crystal  case  theory  remark  result
bare TiN(100) slab  reaction Ru(tmm)(CO)3 → Ru(tmm)(CO)2* + CO* (Ru(tmm)(CO)3 = tricarbonyl(trimethylenemethane)ruthenium) at a full inhibitor layer of benzoic acid (bound by PhCOOH → C7H5O2* + ½ H2; 5.6 per nm²), at a gas pressure of 10 Pa, in a 1.78 nm² simulation cell  transition-state theory on optB88-vdW//r2SCAN+rVV10  not checked against measurements; a surface atom is drawn up, over an unknown barrier; from a constrained structure, not a true saddle; with estimated vibrations  Arrhenius activation energy of the surface reaction starting from the adsorbed state at 250 °C 6.91 eV; common logarithm of the forward reaction rate coefficient (per second, from the adsorbed state) at 250 °C -55.3; log10 of the probability of reaction per gas-surface collision at 250 °C -68.9
bare Ru(0001)  reaction Ru(acac)2(CO)2 → Ru(acac)2(CO)* + CO* (Ru(acac)2(CO)2 = bis(acetylacetonato)dicarbonylruthenium) at a full inhibitor layer of acetylacetone (enol) (bound by Hacac → C5H7O2* + ½ H2; 2.5 per nm²), less one molecule per cell,, 1.57 nm² cell, gas at 10 Pa  transition-state theory on r2SCAN+rVV10  not checked against measurements; with estimated vibrations  Arrhenius activation energy of the surface reaction starting from the adsorbed state at 250 °C 0.46 eV; log10 of the first-order pre-exponential factor for reaction of the adsorbed species in s⁻¹ at 250 °C 13.1; common logarithm of the forward reaction rate coefficient (per second, from the adsorbed state) at 250 °C 8.7; common logarithm of the rate coefficient for the reverse process (per second) at 250 °C 11.0; log10 of the one-way (forward) rate per site in s⁻¹ at 250 °C, with no reverse reaction 4.1
amorphous SiO2 surface bearing 4.1 OH groups per nm²  reaction AlHMe2 → AlC2H6* + H* (AlHMe2 = hydridodimethylaluminium) at a full inhibitor layer of (dimethylamino)trimethylsilane (bound by SiMe3(NMe2) + H* → SiC3H9* + C2H7N; 2.8 per nm²), at a gas pressure of 10 Pa, in a 1.45 nm² simulation cell  transition-state theory on r2SCAN+rVV10  not checked against measurements; one patch of a glass that a learned potential made; the slab has a lower form; with estimated vibrations  Arrhenius activation energy of the surface reaction starting from the adsorbed state at 250 °C 0.81 eV; log10 of the first-order pre-exponential factor for reaction of the adsorbed species in s⁻¹ at 250 °C 12.9; common logarithm of the forward reaction rate coefficient (per second, from the adsorbed state) at 250 °C 5.1; common logarithm of the rate coefficient for the reverse process (per second) at 250 °C -9.4; log10 of the probability of reaction per gas-surface collision at 250 °C -7.1
bare (110) face of tungsten  reaction WOCl4 → WOCl3* + Cl* at a full inhibitor layer of butanethiol (bound by BuSH → C4H9S* + ½ H2; 6.1 per nm²), at a gas pressure of 10 Pa, in a 1.48 nm² simulation cell  transition-state theory on r2SCAN+rVV10  not checked against measurements; from a constrained structure, not a true saddle; the adsorbed precursor is ionized, so this holds only at about one per cell; the inhibitors move aside, over an unknown barrier; the top may be a constrained point on the way into the layer; the top of the way in, as none of the reaction's own was located; with estimated vibrations  Arrhenius activation energy of the surface reaction starting from the adsorbed state at 400 °C 3.31 eV; log10 of the first-order pre-exponential factor for reaction of the adsorbed species in s⁻¹ at 400 °C 12.2; common logarithm of the forward reaction rate coefficient (per second, from the adsorbed state) at 400 °C -12.6
amorphous HfO2 with 6.7 OH per nm²  reaction O-H* + SiMe2(nOct)(NMe2) → O-SiMe2(nOct)* + HNMe2 (SiMe2(nOct)(NMe2) = (dimethylamino)dimethyl(octyl)silane), 2.39 nm² cell, gas at 10 Pa  transition-state theory on ωB97M-V//r2SCAN+rVV10  r2SCAN+rVV10 missed its lab check on sticking probabilities; a lower path may exist; includes a rearrangement of the surface; one patch of a glass that a learned potential made  Arrhenius activation energy of the surface reaction starting from the adsorbed state at 250 °C 1.62 eV; common logarithm of the forward reaction rate coefficient (per second, from the adsorbed state) at 250 °C -5.5
bare Cu(111)  reaction Ru(EtCp)(dmpd) → C14H19Ru* + H* (by C-H scission; Ru(EtCp)(dmpd) = (2,4-dimethylpentadienyl)(ethylcyclopentadienyl)ruthenium) at a full inhibitor layer of 3-hexyne (bound by hexyne → C6H9* + ½ H2; 2.7 per nm²), less one molecule per cell,, 1.48 nm² cell, gas at 10 Pa  transition-state theory on optB88-vdW//r2SCAN+rVV10  not checked against measurements; an unconfirmed saddle; the inhibitors move aside, over an unknown barrier; with estimated vibrations  Arrhenius activation energy of the surface reaction starting from the adsorbed state at 250 °C 1.62 eV; common logarithm of the forward reaction rate coefficient (per second, from the adsorbed state) at 250 °C -1.5; common logarithm of the rate coefficient for the reverse process (per second) at 250 °C 6.6; log10 of the probability of reaction per gas-surface collision at 250 °C -10.8
(2×1)-reconstructed Si0.5Ge0.5(100) with each dimer atom capped by one H  reaction Ge-H* + B2H6 → Ge-B2H5* + H2, at a gas pressure of 10 Pa, in a 1.22 nm² simulation cell  transition-state theory on ωB97M-V//r2SCAN+rVV10  r2SCAN+rVV10 missed its lab check on sticking probabilities; one random arrangement of the alloy; other bonds change too  Arrhenius activation energy of the surface reaction starting from the adsorbed state at 250 °C 1.41 eV; common logarithm of the forward reaction rate coefficient (per second, from the adsorbed state) at 250 °C -1.5; common logarithm of the rate coefficient for the reverse process (per second) at 250 °C -1.9; log10 of the probability of reaction per gas-surface collision at 250 °C -14.3
amorphous Al2O3 (7.2 OH per nm²) after chemisorption of Mo(PhEt)2 as O-Mo(PhEt)(PhEt·H)* at O-H* sites, with no ligand released  reaction Mo(PhEt)(PhEt·H)* + H2 → MoH(PhEt)* + PhEt·H2, at a gas pressure of 10 Pa, in a 2.22 nm² simulation cell  transition-state theory on HSE06-D3(BJ)//r2SCAN+rVV10  not checked against measurements; a lower path may exist; a spin crossing wasn't calculated; a structure isn't fully relaxed; an unconfirmed saddle; its electronic state is in doubt; one patch of a glass that a learned potential made; the saddle may be that of another motion; the slab has a lower form; with estimated vibrations  Arrhenius activation energy of the surface reaction starting from the adsorbed state at 250 °C 1.35 eV; common logarithm of the forward reaction rate coefficient (per second, from the adsorbed state) at 250 °C -1.1; common logarithm of the rate coefficient for the reverse process (per second) at 250 °C 9.7; log10 of the probability of reaction per gas-surface collision at 250 °C -14.1